DFT results

optB88-vdW predicts that trigonal ordered SnS₁.₅Se₀.₅ in P3m1 (-1% biaxial strain in the (0001) plane) has a mean electron effective mass of 0.35 m_e. r2SCAN+rVV10 gives rhombohedral ZnSnO₃ in R32 a mean electron effective mass of 0.21 m_e.